Computed values

## Pd₂SnBi₂ (Pnnm, no. 58)
r²SCAN+rVV10 results
magnetic moment: 0.00 μB/atom

## Ba3MgMn6Cu2As6Te2 (P3m1)
r²SCAN results
largest atomic moment: 4.10 μB
magnetisation: 0.00 T
lead of parallel spins over the best other order: -273 meV per magnetic atom

## Ta₃P (P4₂/n, no. 86)
r²SCAN results
magnetic moment: 0.00 μB/atom

## TaNb₂C₃ (C2/m, no. 12)
r²SCAN results
shear modulus: 220 GPa
Young's modulus: 538 GPa